formula & case & functional & remark & quadrupole coupling constant C_Q of ¹¹⁵In [MHz] \\
\hline
non-crystalline InGaZnO$_4$ & In atom (bonded to 5 O; 2.78 Å from the defect) at interstitial H (charge -1; as H on metal; nearest metals Zn at 1.7 Å, In at 1.8 Å, Zn at 2.8 Å, In at 2.8 Å and Ga at 2.9 Å) & HSE06 on r2SCAN geometries & such values missed their lab check, which had only other elements; a learned potential made the glass; usually not the lowest form at this charge & 260 \\